DFT results

Within rev-vdW-DF2, Al$_2$In$_2$P$_3$Sb [Pmm2, no. 25] (remark: doubtful) is found to have an orientationally averaged effective hole mass (harmonic average) of 0.315 mₑ.

Within DFT (PBEsol), Zn3S2Te [Imm2] is found to have an orientationally averaged effective hole mass (harmonic average) of 0.484 mₑ, an isotropic shear modulus μ (Hill approximation) of 30.44 GPa, an E$_{Hill}$ of 79.27 GPa, a Poisson's ratio (Voigt–Reuss–Hill average) of 0.302 and a longitudinal sound speed in the polycrystalline material of 4.672 km/s.

NbTaLu$_4$K$_2$O$_{12}$ [Cm, no. 8] was studied in hybrid DFT (HSE06) (remark: doubtful), where its orientationally averaged effective hole mass (harmonic average) equals 1.903 mₑ.

KLi6AsO6 [R-3m] was studied in DFT (PBEsol), where its orientationally averaged effective hole mass (harmonic average) equals 1.689 mₑ, its isotropic shear modulus μ (Hill approximation) equals 58.55 GPa, its E$_{Hill}$ equals 146.7 GPa, its C11 equals 173.4 GPa and its C12 equals 68.68 GPa.

ordered Ge$_{0.3}$Si$_{0.7}$ [R3m, no. 160] was studied in DFT (r2SCAN), where its orientationally averaged effective hole mass (harmonic average) equals 0.188 mₑ.

Within DFT-LDA, Cd$_2$Cs$_2$OSe$_2$ [C2/m, no. 12] is found to have an orientationally averaged effective hole mass (harmonic average) of 0.553 mₑ.

Within TASK, ordered GaP$_{0.8}$As$_{0.2}$ [R3m, no. 160] is found to have an orientationally averaged effective hole mass (harmonic average) of 0.247 mₑ.

Within LMBJ, Li2MgZnN2 [R3m] is found to have an orientationally averaged effective hole mass (harmonic average) of 0.680 mₑ.

Within MS1, NaBe4As3 [R-3m] is found to have an orientationally averaged effective hole mass (harmonic average) of 0.345 mₑ.

Within DFT (PBEsol), Zn$_2$MgSeTe$_2$ [P3m1, no. 156] is found to have an orientationally averaged effective hole mass (harmonic average) of 0.243 mₑ, an isotropic shear modulus μ (Hill approximation) of 19.26 GPa, an E$_{Hill}$ of 50.95 GPa, a C11 of 76.65 GPa and a C12 of 32.97 GPa.

TiAgCuFr$_2$Te$_4$ [C222, no. 21] was studied in mBEEF, where its orientationally averaged effective hole mass (harmonic average) equals 0.628 mₑ.

BiGaS3 [P21/m] was studied in DFT (PBEsol), where its orientationally averaged effective hole mass (harmonic average) equals 1.402 mₑ, its isotropic shear modulus μ (Hill approximation) equals 8.54 GPa, its E$_{Hill}$ equals 22.73 GPa, its Poisson's ratio (Voigt–Reuss–Hill average) equals 0.332 and its longitudinal sound speed in the polycrystalline material equals 2.633 km/s.

LiRbSeO$_4$ [F$\bar{4}$3m, no. 216] was studied in DFT (r2SCAN) (remark: doubtful), where its orientationally averaged effective hole mass (harmonic average) equals 2.316 mₑ.

Zr3S2Se4 [P3m1] was studied in revTPSS, where its orientationally averaged effective hole mass (harmonic average) equals 0.270 mₑ.

AlScSi$_2$O$_7$ [C2, no. 5] was studied in DFT (r2SCAN), where its orientationally averaged effective hole mass (harmonic average) equals 2.498 mₑ.

Ga2AlInAs3Sb [Cm] was studied in DFT (r2SCAN), where its orientationally averaged effective hole mass (harmonic average) equals 0.114 mₑ, its highest zone-center phonon frequency of the computed cell equals 354.7 1/cm and its alloy formation enthalpy from the Fmm2 parent compounds Ga$_2$Al$_2$As$_3$Sb and Ga$_2$In$_2$As$_3$Sb equals -1.010 meV per atom.

NbLaCa$_2$O$_6$ [R3, no. 146] was studied in DFT-LDA, where its orientationally averaged effective hole mass (harmonic average) equals 2.545 mₑ.

Ga$_2$ZnSeS$_3$ [Cm, no. 8] was studied in DFT (PBEsol) (remark: doubtful), where its orientationally averaged effective hole mass (harmonic average) equals 0.375 mₑ.

Within HSE12, Cd$_3$MgS$_2$Te$_2$ [Amm2, no. 38] is found to have an orientationally averaged effective hole mass (harmonic average) of 0.349 mₑ, an isotropic shear modulus μ (Hill approximation) of 16.48 GPa, an E$_{Hill}$ of 44.43 GPa, a highest zone-center phonon frequency of the computed cell of 303.7 1/cm, a Poisson's ratio (Voigt–Reuss–Hill average) of 0.348 and a longitudinal sound speed in the polycrystalline material of 3.830 km/s.

Within r²SCAN+D3(BJ)-ATM, MgYNO [Pmc21] (remark: doubtful) is found to have an orientationally averaged effective hole mass (harmonic average) of 0.564 mₑ.

Within vdW-DF-cx, CsNaH2I4 [I422] is found to have an orientationally averaged effective hole mass (harmonic average) of 0.759 mₑ.

B7N5P2 [I-4m2] was studied in TASK (remark: doubtful), where its orientationally averaged effective hole mass (harmonic average) equals 0.370 mₑ.

Within r²SCAN+D3(BJ), InKSe$_2$ [P$\bar{3}$m1, no. 164] is found to have an orientationally averaged effective hole mass (harmonic average) of 0.600 mₑ.

PbGe$_4$S$_2$Se$_3$ [R3m, no. 160] was studied in hybrid DFT (HSE06) (remark: doubtful), where its orientationally averaged effective hole mass (harmonic average) equals 0.183 mₑ.